* rubidium gold sulfide (RbAuS) (#187): r2SCAN density of states within about 0.2 eV of the Fermi level 0.059 states/eV per atom
* intermetallic NbTa2Mo3 (#35): r2SCAN+SOC density of states within about 0.2 eV of the Fermi level 0.739 states/eV per atom
* Sc2C (discandium carbide) (#166), at the lattice parameters of Y2C: r2SCAN density of states within about 0.2 eV of the Fermi level 1.135 states/eV per atom, mean Fermi velocity 1.940 10⁵ m/s
* W4SiC2P (#187), at the lattice parameters of Nb4SiC2P: AM05 density of states within about 0.2 eV of the Fermi level 0.551 states/eV per atom
* intermetallic YScZnAg (#99): r2SCAN density of states within about 0.2 eV of the Fermi level 0.770 states/eV per atom, mean Fermi velocity 3.258 10⁵ m/s, Drude plasma energy (mean over directions) 3.553 eV, Drude plasma energy (in the basal plane) 3.984 eV, Drude plasma energy (along c) 2.476 eV, resistivity times mean free path, ρλ (mean over directions) 15.40 10⁻¹⁶ Ω m²
* Sr2CuO3 (distrontium cuprate) (#71), -1% isotropic strain within the (010) plane: LDA density of states within about 0.2 eV of the Fermi level 0.111 states/eV per atom, energy relative to the unstrained cell 2.030 meV/atom, mean in-plane stress, positive in tension -2.463 GPa
* intermetallic Zr6Ga2Al (#189): r2SCAN-L density of states within about 0.2 eV of the Fermi level 1.185 states/eV per atom
* AlIn4As3Sb2 (#160), +0.75% isotropic strain within the (0001) plane: optB88-vdW density of states within about 0.2 eV of the Fermi level 0.040 states/eV per atom
* intermetallic RuPt2Al4 (#166): LDA density of states within about 0.2 eV of the Fermi level 0.266 states/eV per atom
* rock-salt ZrC (Fm-3m), +1.5% biaxial strain in the (110) plane: r2SCAN density of states within about 0.2 eV of the Fermi level 0.133 states/eV per atom, energy relative to the unstrained cell 9.241 meV/atom, mean in-plane stress, positive in tension 7.341 GPa
* InSc4N2S (#187), at the lattice parameters of Sc4InC2S: HISS density of states within about 0.2 eV of the Fermi level 0.388 states/eV per atom
* Sc2SbTe (#123): OFR2 density of states within about 0.2 eV of the Fermi level 0.497 states/eV per atom, mean Fermi velocity 5.334 10⁵ m/s